Calculated properties

| Formula | Case | Theory | Remark | Result |
|---|---|---|---|---|
| a free-standing (100) film of 6 cation layers cut from polar orthorhombic (Pca21) ZrO2 | polar axis c, with 2 H2O taken up on each face per 26 Å² cell | r2SCAN+rVV10 | not checked against measurements | cation-plane spacing d(1–2), numbered from the outermost plane, mean of top and bottom 2.659 Å; cation-plane spacing d(2–3), numbered from the outermost plane, mean of top and bottom 2.639 Å; cation-plane spacing d(3–4), numbered from the outermost plane, mean of top and bottom 2.639 Å |
| a free-standing (001) film of 6 cation layers cut from antipolar orthorhombic (Pbca) HfO2 | indexed on a 10.0 × 5.2 × 5.0 Å cell, with 2 H2O taken up on each face per 52 Å² cell | r2SCAN+rVV10 | not checked against measurements; sensitive to the arrangement of H | distance between cation planes 1 and 2, counting from the side with the higher vacuum potential 2.290 Å; distance between cation planes 2 and 3, counting from the side with the higher vacuum potential 2.584 Å; distance between cation planes 3 and 4, counting from the side with the higher vacuum potential 2.531 Å; distance between cation planes 4 and 5, counting from the side with the higher vacuum potential 2.584 Å; distance between cation planes 5 and 6, counting from the side with the higher vacuum potential 2.281 Å |
| unsupported (100) nanosheet comprising 3 cationic layers of antipolar Pbca-Hf0.5Zr0.5O2 | orientation given in the axes of a 10.0 × 5.2 × 5.1 Å cell, Hf planes alternating with Zr planes, both faces clean | r2SCAN+rVV10 | not checked against measurements; it may have no barrier to the lower form; only metastable | distance between cation planes 1 and 2, counting from the side with the higher vacuum potential 2.672 Å; distance between cation planes 2 and 3, counting from the side with the higher vacuum potential 2.300 Å |